Calculated properties

Calculations on the (010) surface of Ag3Al5 [Cm] (7.3 Å film) with r2SCAN yield a surface energy γ of 1.0 J/m2.

Calculations on Nb(Ta) in tetragonal TaW7 [No. 123] (1 in 4) with r2SCAN yield an electronic DOS in a window of about ±0.4 eV centered on the Fermi energy of 0.367 states/eV per atom.

With HSE12s, we obtain for Pd(Pt) in cubic CoPt3 [No. 221] (1 in 24) an electronic DOS in a window of about ±0.4 eV centered on the Fermi energy of 0.509 states/eV per atom, a spin polarization ratio near the Fermi energy of -10.41 %, a total spin magnetic moment of the cell of 30.13 μB and a highest spin magnetic moment among all atomic sites of 2.669 μB.

With HSE06, we obtain for tetragonal LaTaO4(1 0 1) surface [No. 88] (4.9 Å film) an electron affinity χ of 2.1 eV.

Calculations on monoclinic Ni2Cu4Sn7Sb [No. 6] with PBEsol yield a ΔE_f of -0.1 eV/atom.

With PET-OMat-S (machine-learned potential), we obtain for NiBi2O6 [P42/mnm] an atomic volume of 13 Å³/atom.

Calculations on neutral Cd(i) in orthorhombic Sr2CdO3 [No. 44] (30-atom cell) with PBEsol yield a greatest distance moved by any host atom of 0.760 angstrom.

Calculations on Ir substituting for Rh (14-fold site) in Hf4Rh3Zn [I4/mmm] (1 in 12) with r2SCAN yield a lattice parameter a of 4.632 angstrom, a lattice parameter c of 13.13 angstrom, a ⟨d_NN⟩ (dopant site, 14-fold coordination) of 3.033 angstrom and a change in average atomic volume of 0.135 %.

With PBEsol, we obtain for cubic BaSrCrNbO6 [No. 216] (remark: not the ground state) a VRH shear modulus G of 107.4 GPa, a Young's modulus (Voigt–Reuss–Hill average) of 268.1 GPa, an ω_max(Γ) of the simulation cell of 781.0 cm^-1, a highest spin magnetic moment among all atomic sites of 2.610 μB, a Poisson's ratio from the Hill-averaged bulk and shear moduli of 0.248 and a longitudinal sound speed in the polycrystalline material of 7.173 km/s.

With OFR2, we obtain for Bi(Nb) in trigonal NbS [No. 156] (1 in 18) an electronic DOS in a window of about ±0.4 eV centered on the Fermi energy of 0.641 states/eV per atom.

Calculations on Pd(Ru) in cubic NbRuCu4 [No. 216] (12.5% Pd) with MVS yield an electronic DOS in a window of about ±0.4 eV centered on the Fermi energy of 0.536 states/eV per atom.

Calculations on S(O) (site 4 of 4) in monoclinic MgO8Cl2 [No. 14] (1 in 32) with r2SCAN yield a calculated widest band gap in the vicinity of the Fermi level of 4.098 eV and a calculated HOMO-LUMO energy gap ΔE_HL of 4.098 eV.

With MS2, we obtain for a neutral O vacancy (site 1 of 5) in Li2UMo2O10 [P-1] (30-atom cell, from the pure elements) (remark: doubtful: it includes the strain energy of another functional's geometry) an E_form of 5.0 eV.

Calculations on rhombohedral Cs2SnHgBr6(10-10) surface [No. 148] (9.2 Å film) with HSE06 (remark: doubtful: the cells may differ in a second way, such as a distortion that only some of them made, so their differences needn't come from the stated change) yield a calculated VBM–CBM gap of 3.1 eV.

With WC, we obtain for neutral Pd(Si) (next to 3 Hf and 6 Pd) in trigonal HfPdSi [No. 157] (27-atom cell) (remark: doubtful: the average over energy may be far from the value at the Fermi level itself, and can even change the other way) an electronic DOS in a window of about ±0.4 eV centered on the Fermi energy of 0.455 states/eV per atom.

Calculations on monoclinic V4Pd4Ag3Au [No. 5] with WC (remark: doubtful: the run may have ended in a false, metastable or unconverged electronic or spin state) yield a highest spin magnetic moment among all atomic sites of 0.002 μB.

Calculations on Mo(Ta) in tetragonal TaIr2Cu [No. 123] (1 in 8) with optPBE-vdW (remark: doubtful: it includes the strain energy of another functional's geometry) yield a substitutional energy of 2.0 eV.

With HSE06, we obtain for monoclinic Hg2ZnSeTe2(0 1 0) surface [No. 8] (8.8 Å film) an ionization energy of 5.7 eV.

Calculations on monoclinic SnGe2SiSe4S4 [No. 3] with HSE06 yield a D_calc of 3.721 g/cm3, an average nearest-neighbour interatomic distance of 2.252 angstrom, a lattice parameter a of 5.783 angstrom, a b-axis lattice constant of 9.425 angstrom, a lattice parameter c of 6.027 angstrom and a β angle of the conventional unit cell of 90.24 deg.

With HSE06, we obtain for Eu(Ga) (site 3 of 5) in rhombohedral Ga5N3P2 [No. 160] (1 in 15) (remark: doubtful: the cell's symmetry or starting geometry may have kept it from a lower structure) an electronic DOS in a window of about ±0.4 eV centered on the Fermi energy of 0.085 states/eV per atom and a spin polarization ratio near the Fermi energy of 36.35 %.

Calculations on Ti3Ag4 [I4/mmm] with r2SCAN yield a lattice parameter a of 3.316 angstrom and a lattice parameter c of 21.50 angstrom.

With PBEsol, we obtain for La(Ca) in monoclinic BaSrCa2Pt [No. 10] (1 in 12) a substitutional energy of 0.0 eV.

Calculations on monoclinic Ca2Sc2AlZn7 [No. 6] (far pair) with r2SCAN (remark: doubtful) yield an E_int of the pair (< 0 for attraction) of -0.011 eV.

With mBEEF, we obtain for orthorhombic Pd6Au5In(0 0 1) surface [No. 71] (18.7 Å film) (remark: doubtful: it includes the strain energy of another functional's geometry) a surface energy γ of 1.1 J/m2.

Calculations on Li substituting for Cu (14-fold site) in Cu17In2 [R-3m] (1 in 34) with BEEF-vdW (remark: doubtful: it includes the strain energy of another functional's geometry) yield a substitutional energy of -0.6 eV.

Calculations on ZrTe [P4/nmm] with HSE06+D3(BJ) (remark: doubtful: it includes the strain energy of another functional's geometry) yield a ΔE_f of -1.1 eV/atom.

Calculations on the (11-20) surface of ZnInAsSe [R3m] (4.2 Å film) with HISS (remark: doubtful: it includes the strain energy of another functional's geometry) yield a surface energy γ of 0.4 J/m2.

Calculations on rhombohedral FeCu2Al4(10-11) surface [No. 166] (10.5 Å film) with rMS-RPBEl yield a work function Φ of 3.9 eV.

Calculations on tetragonal SrCaTe4(1 0 0) surface [No. 125] (10.3 Å film) with LDA yield an ionization energy of 5.0 eV.

Calculations on tetragonal Sc5Ag4Sn [No. 123] with PBEsol yield an electronic DOS in a window of about ±0.4 eV centered on the Fermi energy of 0.988 states/eV per atom.

Calculations on Fe(Zn) in chalcopyrite ZnGeAs2 (1 in 8) with PBEsol+DMFT yield a long-time d-shell moment in the paramagnet (maximum over sites) of 3.759 μB and a highest instantaneous on-site magnetic moment of the d electrons of 3.826 μB.

Calculations on Fe6Pd3PtNi4 [P1] with r2SCAN yield an electronic DOS in a window of about ±0.4 eV centered on the Fermi energy of 0.745 states/eV per atom, a spin polarization ratio near the Fermi energy of -64.77 %, a highest spin magnetic moment among all atomic sites of 3.158 μB and a formation energy referenced to the C2/m phases of Fe3Pt2Ni2 and Fe3Pd2Ni2 of -1.751 meV atom⁻¹.